Calculated properties

We ran optB88-vdW on AuSi2 (I4/mmm, tetragonal) (remark: doubtful: it includes the strain energy of another functional's geometry) and found that its ΔE relative to Pbca is 344.7 meV atom⁻¹. We ran LDA on scandium oxide (Sc2O3) (R-3c, rhombohedral) (remark: doubtful: it includes the strain energy of another functional's geometry) and found that its ΔE relative to Pbca is -12.94 meV atom⁻¹. When orthorhombic lanthanum tantalate is calculated with r2SCAN (remark: doubtful: it includes the strain energy of another functional's geometry), the ΔE relative to Pbca is -11.23 meV atom⁻¹.